| Formula | Symmetry | System | Theory | Remark | Result |
|---|---|---|---|---|---|
| rutile SnO₂ | P4₂/mnm, tetragonal | Ga-Nb pair (Ga_{Sn}–Nb_{Sn}), charge 0, atom: Ga with 6 O at 1.96 to 2.18 Å, part of the defect | HSE06 ΔSCF on r2SCAN geometries | such values missed their lab check, which had only other elements | core-level Ga 2p binding-energy shift (relative to Ga on Sn's site at charge -1) 0.78 eV |
| InGaZnO₄ in the amorphous phase | - | Ga atom (neighbours O at 1.88, 1.92, 1.97 and 2.05 Å; H at 1.63 Å; nearest metal Zn at 2.97 Å; 1.63 Å from the defect) at an O vacancy holding one H (charge -1; as H on metal; the missing O was bonded to 2 Ga and 1 Zn; nearest metals In at 2.0 Å, In at 2.1 Å, In at 2.4 Å, Ga at 2.8 Å and Ga at 3.5 Å) | HSE06 ΔSCF on r2SCAN geometries | not checked against measurements; a learned potential made the glass; it may ionize in a larger cell; metals trap two of the electrons, and in HSE06 such forms are almost never as stable as charge +1; without the cell's charged background, about 0.2 eV higher per unit of positive charge | core-level Ga 2p binding-energy shift (relative to its element's mean in the defect-free film) -0.51 eV |
| amorphous Ga-Zn-O with Ga:Zn = 1:2 | - | Ga atom (with a share of the trapped electrons; neighbours O at 1.90, 1.92 and 1.94 Å; nearest metal Ga at 2.55 Å; 2.93 Å from the defect) at interstitial H (charge -1; as a hydroxyl; nearest metals Zn at 2.5 Å, Zn at 2.7 Å, Zn at 2.8 Å, Ga at 2.9 Å and Ga at 3.0 Å) | r2SCAN ΔSCF | not checked against measurements; a learned potential made the glass; it may ionize in a larger cell; metals trap two of the electrons, and in HSE06 such forms are almost never as stable as charge +1; without the cell's charged background, about 0.2 eV higher per unit of positive charge | core-level Ga 2p binding-energy shift (relative to its element's mean in the defect-free film) -1.26 eV |
| GaN(0001)–Al₂O₃ interface structure | - | Ga atom (bonded to 3 N at 1.99 to 2.03 Å and 1 Al at 2.69 Å; 1.6 Å from the defect's centre; 0.7 Å into the GaN from the interface at the Ga face (0001) of GaN) at an O vacancy (charge 0; 0.8 Å into the amorphous Al2O3 from the interface at the Ga face (0001) of GaN) in a stack | PBEsol ΔSCF on HSE06 geometries | atoms' shifts narrowly missed their lab check; one small model of the interface; the glass has partly ordered | core-level Ga 2p binding-energy shift (relative to the mean line inside the GaN without the defect) -0.40 eV; initial-state part of the Ga 2p shift (relative to the mean line inside the GaN without the defect) -0.21 eV; final-state (screening) part of the Ga 2p shift (relative to the mean line inside the GaN without the defect) -0.19 eV |
| amorphous In-Ga oxide (In:Ga = 1:1) | - | nearest metal to an H on metal at interstitial H (charge -1) | r2SCAN ΔSCF | not checked against measurements; a learned potential made the glass; without the cell's charged background, about 0.2 eV higher per unit of positive charge; some sites include a lasting rearrangement of the glass; most sites probably have a lower form | core-level Ga 2p binding-energy shift (relative to its element's mean in the defect-free film, mean over 10 sites where that is Ga) -0.31 eV; core-level Ga 2p binding-energy shift (relative to its element's mean in the defect-free film, lowest of 10 sites where that is Ga) -0.63 eV; core-level Ga 2p binding-energy shift (relative to its element's mean in the defect-free film, highest of 10 sites where that is Ga) -0.08 eV; core-level Ga 2p binding-energy shift (relative to its element's mean in the defect-free film, mean over the 4 sites where it's bonded to 3 O and 1 H) -0.21 eV; core-level Ga 2p binding-energy shift (relative to its element's mean in the defect-free film, mean over the 5 sites where it's bonded to 4 O and 1 H) -0.37 eV; core-level In 3d binding-energy shift (relative to its element's mean in the defect-free film, mean over 6 sites where that is In) -0.24 eV |
| amorphous InGaZnO_x (In/Ga/Zn molar ratio 2/1/1) | - | Ga atom (neighbours O at 1.87, 1.93, 2.02, 2.03, 2.05 and 2.24 Å; nearest metal In at 2.83 Å), non-defective cell, melt-quench realization 1 | HSE06 ΔSCF on r2SCAN geometries | not checked against measurements; a learned potential made the glass | core-level Ga 2p binding-energy shift (relative to its element's mean in the defect-free film) -0.14 eV |
| SiO₂/GaN structure with polar interfaces | - | Ga atom (bonded to 1 H at 1.74 Å and 4 N at 1.97 to 2.08 Å; bonded to the added H; 1.2 Å into the GaN from the interface at the N face (000-1) of GaN) at interstitial H (charge -1; 2.0 Å into the GaN from the interface at the N face (000-1) of GaN) in a stack | PBEsol ΔSCF on HSE06 geometries | atoms' shifts narrowly missed their lab check; one small model of the interface | core-level Ga 2p binding-energy shift (relative to the same atom without the defect) -0.80 eV; initial-state part of the Ga 2p shift (relative to the same atom without the defect) -0.77 eV; final-state (screening) part of the Ga 2p shift (relative to the same atom without the defect) -0.03 eV |
| amorphous InGaZnO_x (In/Ga/Zn molar ratio 4/1/1) | - | metal with a share of the trapped electrons at an O vacancy holding one H (charge -1; with two electrons trapped on metals) | LAK ΔSCF on r2SCAN geometries | not checked against measurements; a learned potential made the glass; without the cell's charged background, about 0.2 eV higher per unit of positive charge; some sites may ionize in a larger cell; some sites aren't minima in HSE06; some sites include a lasting rearrangement of the glass; most sites are probably less stable than at charge +1 | core-level Ga 2p binding-energy shift (relative to its element's mean in the defect-free film, mean over 4 sites where that is Ga) -0.38 eV; core-level Ga 2p binding-energy shift (relative to its element's mean in the defect-free film, lowest of 4 sites where that is Ga) -0.69 eV; core-level Ga 2p binding-energy shift (relative to its element's mean in the defect-free film, highest of 4 sites where that is Ga) -0.08 eV |
| epitaxial Al₀.₂₅Ga₀.₇₅N constrained to the in-plane lattice of its GaN(0001) substrate | - | Ga atom (bonded to 4 N at 1.95 to 1.96 Å; 6.2 Å into the GaN from the interface at the Ga face (0001) of GaN) in a stack | HSE06 ΔSCF | atoms' shifts narrowly missed their lab check; one small model of the interface; the alloy is an ordered stand-in | core-level Ga 2p binding-energy shift (relative to the mean line inside the GaN) 0.00 eV |
| amorphous In-Ga-Zn oxide (In:Ga:Zn = 2:1:3) | - | Ga atom (with a share of the trapped electrons; neighbours O at 1.83, 1.89 and 1.95 Å; nearest metal In at 2.63 Å; 2.14 Å from the defect) at an O vacancy holding one H (charge -1; as H on metal; the missing O was bonded to 2 In, 1 Ga and 1 Zn; nearest metals In at 2.1 Å, Zn at 2.1 Å, Ga at 2.1 Å, In at 2.2 Å and Zn at 3.3 Å) | HSE06 ΔSCF on r2SCAN geometries | not checked against measurements; a learned potential made the glass; metals trap two of the electrons, and in HSE06 such forms are almost never as stable as charge +1; includes a lasting rearrangement of the glass; without the cell's charged background, about 0.2 eV higher per unit of positive charge | core-level Ga 2p binding-energy shift (relative to its element's mean in the defect-free film) -0.24 eV |
| amorphous InGaZnO_x (In/Ga/Zn molar ratio 4/2/3) | - | Ga atom (neighbours O at 1.83, 1.94, 1.95, 1.98 and 2.01 Å; nearest metal Zn at 3.07 Å), non-defective cell, melt-quench realization 5 | LAK ΔSCF on r2SCAN geometries | not checked against measurements; a learned potential made the glass | core-level Ga 2p binding-energy shift (relative to its element's mean in the defect-free film) 0.32 eV |
| amorphous In-Ga-O with In:Ga = 1:2 | - | Ga atom (neighbours O at 1.80, 1.83, 1.87 and 1.92 Å; nearest metal Ga at 2.93 Å; 1.91 Å from the defect) at an O vacancy (charge +2; the missing O was bonded to 1 In and 2 Ga; nearest metals Ga at 1.7 Å, Ga at 1.9 Å, In at 2.2 Å, In at 3.2 Å and Ga at 3.5 Å) | HSE06 ΔSCF on r2SCAN geometries | not checked against measurements; a learned potential made the glass; without the cell's charged background, about 0.2 eV higher per unit of positive charge | core-level Ga 2p binding-energy shift (relative to its element's mean in the defect-free film) 0.33 eV |
| amorphous In-Ga oxide (In:Ga = 2:1) | - | Ga atom (neighbours O at 1.83, 1.83, 1.85 and 1.89 Å; nearest metal Ga at 3.06 Å; 2.13 Å from the defect) at an O vacancy (charge +2; the missing O was bonded to 3 In and 1 Ga; nearest metals In at 2.1 Å, Ga at 2.1 Å, In at 2.4 Å, In at 2.7 Å and Ga at 3.1 Å) | LAK ΔSCF on r2SCAN geometries | not checked against measurements; a learned potential made the glass; without the cell's charged background, about 0.2 eV higher per unit of positive charge | core-level Ga 2p binding-energy shift (relative to its element's mean in the defect-free film) 0.52 eV |
| amorphous InGaZnO_x (In/Ga/Zn molar ratio 1/3/2) | - | Ga atom (with a share of the trapped electrons; neighbours O at 1.84, 1.85 and 1.92 Å; nearest metal Ga at 2.51 Å; 1.55 Å from the defect) at an O vacancy (charge 0; the missing O was bonded to 1 In and 3 Ga; nearest metals Ga at 1.4 Å, Ga at 1.5 Å, Ga at 2.4 Å, In at 2.4 Å and Ga at 3.2 Å) | r2SCAN ΔSCF | not checked against measurements; a learned potential made the glass | core-level Ga 2p binding-energy shift (relative to its element's mean in the defect-free film) -0.41 eV |
| amorphous InGaZnO_x (In/Ga/Zn molar ratio 3/1/1) | - | Ga atom (neighbours O at 1.85, 1.87, 1.89, 2.05 and 2.06 Å; nearest metal Zn at 2.90 Å), non-defective cell, melt-quench realization 3 | LAK ΔSCF on r2SCAN geometries | not checked against measurements; a learned potential made the glass | core-level Ga 2p binding-energy shift (relative to its element's mean in the defect-free film) 0.08 eV |
| amorphous Ga-Zn-O with Ga:Zn = 1:1 | - | Ga atom (neighbours O at 1.81, 1.86, 1.89, 2.06 and 2.13 Å; nearest metal Ga at 2.78 Å; 2.4 Å from the defect) at interstitial H (charge +1; as a hydroxyl; nearest metals Ga at 2.4 Å, Ga at 2.4 Å, Ga at 2.9 Å, Ga at 3.1 Å and Ga at 3.7 Å) | LAK ΔSCF on r2SCAN geometries | not checked against measurements; a learned potential made the glass; without the cell's charged background, about 0.2 eV higher per unit of positive charge | core-level Ga 2p binding-energy shift (relative to its element's mean in the defect-free film) 0.15 eV |
| beta-Ga₂O₃ | C2/m, monoclinic | Ta-for-Ga substitution (Ta_{Ga}), charge +2, on the Ga site with 6 O at 1.94 to 2.07 Å, atom: Ga with 6 O at 1.90 to 2.18 Å, 3.1 Å from the defect | HSE06 ΔSCF on r2SCAN geometries | such values missed their lab check, which had only other elements | core-level Ga 2p binding-energy shift (relative to the same site in the perfect crystal) 0.98 eV; core-level Ga 2p binding-energy shift (relative to the mean over Ga's sites in the perfect crystal) 0.94 eV |
| amorphous In-Ga-Zn oxide (In:Ga:Zn = 1:2:1) | - | Ga atom (with a share of the trapped electrons; neighbours O at 1.86, 1.99, 2.03 and 2.07 Å; nearest metal Ga at 2.61 Å; 1.84 Å from the defect) at an O vacancy (charge 0; the missing O was bonded to 3 Ga; nearest metals Ga at 1.6 Å, Ga at 1.8 Å, Ga at 2.4 Å, Zn at 2.7 Å and Ga at 3.5 Å) | r2SCAN ΔSCF | not checked against measurements; a learned potential made the glass | core-level Ga 2p binding-energy shift (relative to its element's mean in the defect-free film) -0.30 eV |
| wurtzite GaN | P63mc | Sn on Ga's site, charge +1, atom: Ga with 4 N at 1.93 to 1.97 Å, 3.2 Å from the defect | r2SCAN ΔSCF | such values missed their lab check, which had only other elements | core-level Ga 2p binding-energy shift (relative to the perfect crystal) 0.45 eV; initial-state part of the Ga 2p shift (relative to the perfect crystal) 0.46 eV; final-state (screening) part of the Ga 2p shift (relative to the perfect crystal) -0.01 eV |
| simulation model 2 of a non-crystalline SiO₂ layer over non-crystalline InGaZnO₄ | - | Ga atom (bonded to 4 O at 1.82 to 1.87 Å; 2.3 Å from the defect's centre; 3.5 Å into the amorphous InGaZnO4 from the interface) at interstitial H (charge +1; 5.0 Å into the amorphous InGaZnO4 from the interface) in a stack | PBEsol ΔSCF on HSE06 geometries | atoms' shifts narrowly missed their lab check; one small model of the interface; includes a wider rearrangement of the stack | core-level Ga 2p binding-energy shift (relative to the mean line inside the amorphous InGaZnO4 without the defect) 0.28 eV; initial-state part of the Ga 2p shift (relative to the mean line inside the amorphous InGaZnO4 without the defect) 0.24 eV; final-state (screening) part of the Ga 2p shift (relative to the mean line inside the amorphous InGaZnO4 without the defect) 0.04 eV |
| amorphous Ga-Zn-O with Ga:Zn = 5:1 | - | Ga atom (neighbours O at 1.90, 1.90, 1.97 and 2.09 Å; H at 1.56 Å; nearest metal Ga at 2.92 Å; 1.56 Å from the defect) at interstitial H (charge -1; as H on metal; nearest metals Ga at 1.6 Å, Ga at 2.5 Å, Ga at 2.8 Å, Ga at 3.0 Å and Ga at 3.3 Å) | HSE06 ΔSCF on r2SCAN geometries | not checked against measurements; a learned potential made the glass; usually not the lowest form at this charge; without the cell's charged background, about 0.2 eV higher per unit of positive charge | core-level Ga 2p binding-energy shift (relative to its element's mean in the defect-free film) -0.70 eV |
| amorphous InGaZnO_x (In/Ga/Zn molar ratio 2/2/1) | - | Ga atom (neighbours O at 1.83, 1.86, 1.91, 1.94 and 2.19 Å; nearest metal Ga at 2.86 Å), non-defective cell, melt-quench realization 4 | HSE06 ΔSCF on r2SCAN geometries | not checked against measurements; a learned potential made the glass | core-level Ga 2p binding-energy shift (relative to its element's mean in the defect-free film) -0.20 eV |
| amorphous InGaZnO_x (In/Ga/Zn molar ratio 3/2/1) | - | metal atom (of those within 4 Å) whose 1s level changes most at interstitial H (charge +1) | HSE06 ΔSCF on r2SCAN geometries | not checked against measurements; a learned potential made the glass; without the cell's charged background, about 0.2 eV higher per unit of positive charge | core-level Ga 2p binding-energy shift (relative to its element's mean in the defect-free film, mean over 4 sites where that is Ga) 0.12 eV; core-level Ga 2p binding-energy shift (relative to its element's mean in the defect-free film, lowest of 4 sites where that is Ga) -0.40 eV; core-level Ga 2p binding-energy shift (relative to its element's mean in the defect-free film, highest of 4 sites where that is Ga) 0.38 eV |
| pseudomorphic GaP layer on the Si(001) substrate | - | Ga atom (bonded to 4 P at 2.36 Å; 8.2 Å into the GaP from the interface) in a stack | r2SCAN ΔSCF on HSE06 geometries | atoms' shifts narrowly missed their lab check; one small model of the interface | core-level Ga 2p binding-energy shift (relative to the mean line inside the GaP) 0.00 eV |